Computed values

compound	symmetry	theory	mean interband ε2 from 800 to 2500 nm
Zn10AgZr	Pmmm	r2SCAN	34
W5V2	C2/m	r2SCAN	35
NbVCu2Si4	P4mm	r2SCAN	23
In2SbTe	P4/mmm	r²SCAN+rVV10	11
Ga2Pd2ScCa	P-3m1	r2SCAN	24
Al3ZnZr3	C2/m	r2SCAN	23
Chevrel phase Mo6HoS8	-	r2SCAN	2.9
AlRh2Y2	Immm	r2SCAN	33
Al9Ni2Ca	P6/mmm	r2SCAN	34
ScNbRu2	P4/mmm	r2SCAN	24
AuBa	Pm-3m	r2SCAN	3.7
Pd2Mg	Pnma	r2SCAN	36